Calculated properties

Q: What does GGA-PBEsol give for the band of the antisymmetric Mo-O stretch of O bonded to Mo (one mode per cell) at the reacting site before the step O-MoO2Cl* + H2O → O-MoO2(OH)* + HCl (earlier: MoO2Cl2 binds at O-H and loses Cl as HCl) on amorphous InGaZnO$_{4}$ with a surface OH density of 6.9 nm⁻² (lateral cell size 1.2 nm²) (remark: not checked against measurements; one small patch, and a learned potential made the glass)?
A: The infrared intensity (per cell, field normal to the surface) is 24 km/mol.

Task: estimate the result of a mean-field microkinetic model on r2SCAN+rVV10//rev-vdW-DF2 (worse than guessing on published processes) for thermal ALD of MoSi$_{2}$ on Si-terminated hexagonal MoSi$_{2}$(10$\bar{1}$1) from Mo(C$_{6}$H$_{6}$)$_{2}$, then SiHCl$_{3}$, then H$_{2}$ (doses: 10 Pa for 2 s then 100 Pa for 10 s then 100 Pa for 10 s, with 5 s purges) (remark: this model missed its lab check; the model has no sink for the precursor's carbon, so any that stays limits growth; some by-products' volatility is assumed; no growth of MoSi2; that may be false, as this functional puts deposition too far uphill; the lack of growth may be false, as a ligand can't leave in the model).
Answer: net Mo growth per cycle (100 °C) 0.00 atoms/nm², net Si growth per cycle (100 °C) 0.00 atoms/nm², net Mo growth per cycle (200 °C) 0.00 atoms/nm² and net Si growth per cycle (200 °C) 0.00 atoms/nm²

Task: estimate the rev-vdW-DF2 on r2SCAN+rVV10 geometries result for one Sc atom on free-standing monolayer h-BN with a 21.8° tilt boundary of pentagons and heptagons, with N-N bonds (remark: not checked against measurements; a trap on the path costs more to leave; from below, a trap on the path costs more to leave; the highest hop lies on one face, not in the crossing).
Answer: barrier to pass through the sheet from where it lands (from above) 0.63 eV and barrier to pass through the sheet from where it lands (from below) 0.86 eV

Q: What does HISS give for interstitial H in amorphous In-Zn oxide (In:Zn = 1:5) (remark: a learned potential made the glass; the activation energy is too high, to judge by measurements)?
A: The standard deviation over samples of the long-range migration barrier from the deepest site (charge +1) is 0.18 eV.

Task: estimate the ωB97M-V//r2SCAN+rVV10 result for GaEt3 adsorbed on bare Cu2O(111) (0.81 intact molecules per nm²) (remark: not checked against measurements; partly dissociated, with a bond stretched by over 18%; at best metastable, as a reacted form is lower in r2SCAN+rVV10).
Answer: adsorption energy (negative if bound) -2.09 eV

Task: estimate the HSE06-D3(BJ)//r2SCAN+rVV10 result for the reaction Hf(OCH3)3* + F* → Hf vacancy + HfF(OCH3)3(g) at a top Hf atom (originally bonded to 6 F) on HfF$_{4}$ surface with ($\bar{1}$11) orientation (lateral cell area of 1.78 nm²) (remark: not checked against measurements).
Answer: desorption energy of the etch product 3.52 eV

Task: estimate the ωB97X-D3(BJ) result for gaseous Cu(acac)(py)⁻ (doublet, anion of: (acetylacetonato)(pyridine)copper).
Answer: shortest Cu-O distance (center to ligand) 1.932 Å, longest Cu-O distance (center to ligand) 2.283 Å, Cu-N distance 1.895 Å, smallest N-Cu-O angle 108 degrees, largest N-Cu-O angle 163 degrees and O-Cu-O angle 88 degrees

Q: What does r2SCAN+rVV10 give for the band of the bend of OH bonded to two Hf (the highest in wavenumber of 3 such; 2 modes per cell) at the reacting site before the step O-H* + HfCp2Cl2 → O-Hf(C5H5)2Cl* + HCl on hydroxylated monoclinic HfO2(-111), with 2.3 terminal OH and 2.3 bridging OH per nm² (1.3 nm² cell) (remark: such values missed their lab check in r2SCAN+rVV10; other bonds also changed, which the equation doesn't show)?
A: The harmonic wavenumber (intensity-weighted mean) is 830 cm-1 and the harmonic wavenumber with D in place of H is 616 cm-1.

Q: What does r2SCAN+rVV10 give for the band of the torsion of OH bonded to Ta (mixed with the Ta-O stretch of OH bonded to Ta; the higher in wavenumber of 2 such; one mode per cell) at the reacting site before the step Ta-O-H* + HfCl4 → Ta-O-HfCl3* + HCl (earlier: TaCl5 binds at O-H and loses Cl as HCl, then H2O replaces the grafted group's Cl with OH, releasing HCl (four times)) on (101) surface of α-cristobalite SiO$_{2}$ with 4.9 Q³ silanols/nm² (lateral cell size 1.6 nm²) (remark: less sure, as it couples to atoms that were held)?
A: The share of the named motion in the band is 52 %.

Q: What does r²SCAN give for an O atom (of a hydroxyl; neighbours Ga at 1.89 Å (which has 4 O), Ga at 2.14 Å (5 O); H at 0.979 Å; 0.98 Å from the defect) at interstitial H (charge +1; as a hydroxyl; nearest metals Ga at 2.3 Å, Ga at 2.6 Å, Ga at 2.7 Å, Ga at 3.1 Å and Ga at 3.3 Å) in amorphous gallium zinc oxide with an atomic Ga:Zn ratio of 2:1 (remark: such values missed their lab check; a learned potential made the glass; includes a lasting rearrangement of the glass; the sign means little, as η is near 1)?
A: The quadrupole coupling C_Q of ¹⁷O is 6.23 MHz and the field-gradient asymmetry η is 0.86.

Task: estimate the r²SCAN result for an extra thallium atom in fluorosilicate glass (SiOF) with F content of 7% (q = +1, cell-to-cell mean) (remark: the glass is a bond-switching model).
Answer: Bader charge of Tl (at the transition state of migration) 0.87 e, net spin moment (at the transition state of migration) 0.0 μB, distance from Tl to its nearest atom (at the transition state of migration) 2.61 Å and strain energy of the glass (at the transition state of migration) 0.75 eV

Task: estimate the ωB97X-D3(BJ) result for the transition state of the gas-phase abstraction Ir(EtCp)(CO)2 + H → Ir(cyclo[C(CH2CH2)CHCHCHCH])(CO)2 + H2 (doublet PES).
Answer: C-H distance (breaking bond) 1.39 Å, C-H Mayer bond order (breaking bond) 0.43, H-H distance (forming bond) 0.93 Å and H-H Mayer bond order (forming bond) 0.56

Q: What does r²SCAN give for B-vacancy-assisted migration of B-site Ge in zincblende boron monoarsenide (path: the lowest for long-range travel, charge -2) (remark: not checked against measurements)?
A: The lowest principal value of the saddle's elastic dipole less the ground state's orientation average (positive if it expands the crystal) is -3.5 eV, the middle principal value of the saddle's elastic dipole less the ground state's orientation average (positive if it expands the crystal) is 1.5 eV and the highest principal value of the saddle's elastic dipole less the ground state's orientation average (positive if it expands the crystal) is 10.0 eV.

Q: What does r2SCAN with half a core hole give for an O atom (neighbours Zn at 1.91 Å (which has 4 O), Zn at 2.04 Å (5 O), In at 2.11 Å (5 O), In at 2.24 Å (6 O)) in amorphous InGaZnO_x (In/Ga/Zn molar ratio 3/1/1) (defect-free, melt-quenched sample 8, broadened by 1 eV, energy scale aligned to the experimental peak of ZnO) (remark: not checked against measurements; a learned potential made the glass)?
A: The peak cross-section of the O K-edge absorption (1st of 4 peaks) is 1.04 Mb, the peak cross-section of the O K-edge absorption (2nd of 4 peaks) is 1.03 Mb, the peak cross-section of the O K-edge absorption (3rd of 4 peaks) is 0.77 Mb and the peak cross-section of the O K-edge absorption (4th of 4 peaks) is 0.47 Mb.

Task: estimate the r2SCAN+rVV10//rev-vdW-DF2 result for CHC(a) → CH(a) + C(a), NiAl(100), Al termination (remark: the same calculation in rev-vdW-DF2 missed its lab check).
Answer: activation barrier from the adsorbed reactant 1.56 eV

Task: estimate the r2SCAN on HSE06 geometries result for a substitutional Mg impurity at the Ga site neighboring a substitutional Si impurity at the Ga site in monoclinic gallium sesquioxide (charge +1, spin 1/2, on the Ga site with 4 O at a mean 1.84 Å and the Ga site with 6 O at a mean 2.00 Å, about C1 symmetry, nucleus: Ga with 4 O at 1.81 to 1.92 Å, 1.92 Å from the atom with the most spin) (remark: the isotropic part lacks core polarization; in a test radical the isotropic part was over 25% off the all-electron value).
Answer: isotropic ⁶⁹Ga hyperfine coupling a -78.6 MHz and axial ⁶⁹Ga hyperfine coupling b (A∥ = a + 2b) 1.59 MHz